Ta(CH3O)2_ad + H_ad → Ta(CH3O)_ad + CH3OH_ad on TaN(10-11) (ε phase, N-terminated)
functional: r2SCAN+rVV10//rev-vdW-DF2
remark: the same calculation in rev-vdW-DF2 missed its lab check; the saddle is only one stage's, and another may be higher; DFT didn't follow the whole path
energy barrier measured from the isolated adsorbed reactants: 3.04 eV

surface step NbF5* + SiI3* → NbF4* + SiFI3* on the silicon-terminated (10-12) face of NbSi2
functional: r2SCAN+rVV10//rev-vdW-DF2
remark: the same calculation in rev-vdW-DF2 missed its lab check; further bonds break past the saddle
energy barrier measured from the isolated adsorbed reactants: 0.34 eV

reaction CHCHCHCCHO* + O* → CCHCHCCHO* + OH* on the Ir(111) surface
functional: RPBE//rev-vdW-DF2
energy barrier measured from the isolated adsorbed reactants: 1.47 eV

reaction cod* + O* → cyclo[CH2CH2CHCHCH2CHCHCH]* + OH* on Cu(111), cod: 1,5-cyclooctadiene
functional: optB88-vdW//rev-vdW-DF2
remark: the same calculation in rev-vdW-DF2 missed its lab check
energy barrier measured from the isolated adsorbed reactants: 0.64 eV

the reaction WBr5* + SiI3* → WBr4* + SiBrI3* on Si-terminated tetragonal WSi2(112)
functional: optB88-vdW//rev-vdW-DF2
remark: the same calculation in rev-vdW-DF2 missed its lab check; only an estimate, as no saddle converged
energy barrier measured from the isolated adsorbed reactants: 0.85 eV

the reaction IrCl(CO)3* + SiH3* → Ir(CO)3* + SiH3Cl* on Si-terminated IrSi(011) (axes b < a < c)
functional: optB88-vdW//rev-vdW-DF2
remark: the same calculation in rev-vdW-DF2 missed its lab check; only an estimate, as no saddle converged; further bonds break past the saddle
energy barrier measured from the isolated adsorbed reactants: 0.92 eV

surface reaction Al(CH3)3(ads) + MoO2I2(ads) → Al(CH3)3I(ads) + MoO2I(ads) on Mo(110)
functional: rev-vdW-DF2
remark: this method missed its lab check; close to its periodic image, so may depend on the cell's size; only an estimate, as no saddle converged
energy barrier measured from the isolated adsorbed reactants: 1.27 eV

reaction Ru(EtCp)2* + O* → Ru(EtCp)* + cyclo[C(CH2CH3)(O)CHCHCHCH]* on Ru(0001)
functional: optB88-vdW//rev-vdW-DF2
remark: the same calculation in rev-vdW-DF2 missed its lab check; the path may rise further; only an estimate, as no saddle converged
energy barrier measured from the isolated adsorbed reactants: 1.21 eV

reaction W(CH3)F5* + H* → WF5* + CH4* on the W(110) surface
functional: RPBE//rev-vdW-DF2
remark: only an estimate, as no saddle converged
energy barrier measured from the isolated adsorbed reactants: 0.07 eV

surface reaction Zn(C2H5)(ads) + RhF6(ads) → Zn(C2H5)F(ads) + RhF5(ads) on Rh(111)
functional: RPBE//rev-vdW-DF2
remark: the saddle is only one stage's, and another may be higher; DFT didn't follow the whole path
energy barrier measured from the isolated adsorbed reactants: 0.22 eV

reaction Ir(acac)2* + H* → Ir(acac)* + Hacac* on Al/Ir-terminated IrAl(110), Hacac: acetylacetone (enol), acac: acetylacetonate
functional: optB88-vdW//rev-vdW-DF2
remark: the same calculation in rev-vdW-DF2 missed its lab check; the barrier may be far too high, as the path may not begin at the reactant's lowest pose; DFT didn't follow the whole path
energy barrier measured from the isolated adsorbed reactants: 2.32 eV

the reaction CH3NC(CH3)NCH2* + O* → CH3NC(CH3)NCH* + OH* on Ni(111)
functional: rev-vdW-DF2
remark: this method missed its lab check
energy barrier measured from the isolated adsorbed reactants: 1.24 eV